Computed values

r²SCAN+rVV10 predicts that Mo(CO)6 adsorbed on a full inhibitor layer of 1,2,4-triazole (bound by triazole → C2H3N3*; 2.7 per nm²) on bare W(110) (1.48 nm² cell) has a minimum O(molecule)–W(surface) distance of 2.22 Å, a Mo height of the precursor above the pristine layer's top heavy atom of 3.1 Å and a Bader charge of the adsorbate of -0.19 e.